Calculated properties

rhombohedral BaSr2La4O9 (#146) / MACE-MPA-0 (machine-learned potential) / elastic Debye temperature: 251.8 K
CsRb2Bi3Te2SSe3 (Cm) / PET-OMat-S (machine-learned potential) / energy of mixing from Cs3Bi3Te2SSe3 and Rb3Bi3Te2SSe3 in the Cm structure: 1.445 meV/atom
SrAl2TiO6 (R-3) / rigid-ion Morse (force field) (remark: without LO-TO splitting) / highest zone-center phonon: 792 cm-1
rhombohedral Pb3Sn2S2Se3 (#160), (11-20) plane strained biaxially by -1.5%, remaining dimensions unchanged / r²SCAN+rVV10 / energy relative to the unstrained cell: 5.105 meV/atom / mean in-plane stress, positive in tension: -2.112 GPa
L12 TiNi3 / PBEsol+DMFT / largest lasting moment of a d shell in the paramagnet: 0.074 μB / largest instantaneous moment of a d shell: 1.612 μB / mass enhancement of the quasiparticles: 1.189
A15 Ti3Ir / GGA-PBEsol / lowest optical phonon at the zone centre (negative if imaginary): 111.3 cm⁻¹
tetragonal Zr2CB (#99) / GGA-PBEsol / resistivity at 300 K: 11.5 μΩ cm
tetragonal yttrium disilicide, +1.5% strain applied along the [100] axis / r²SCAN+D3(BJ)-ATM+SOC / theoretical band gap: 0.00 eV [expt.: unstrained YSi2 (phase not stated): band gap 0 eV (metallic, no gap)]